## initially clean Ge(100)-p(2×2) with buckled dimers after adsorption of 9.4 N atoms per nm², removal of one surface atom as Ge(g), simulation cell with a 1.28 nm² cross-section parallel to the surface
RPBE//r2SCAN+rVV10 results
remark: not checked against measurements; a rebuilt layer, which a real surface needn't reach; an upper bound
energy of removal at the most favourable site found, using surface ligands where any are needed: 4.91 eV

## pristine 4H-SiC(11-20) slab after HF adsorption at 11.2 per nm², removal of one surface atom as SiF3(g), simulation cell with a 1.07 nm² cross-section parallel to the surface
HSE06//r2SCAN+rVV10 results
remark: not checked against measurements; a rebuilt layer, which a real surface needn't reach; an upper bound
energy of removal at the most favourable site found, using surface ligands where any are needed: 4.03 eV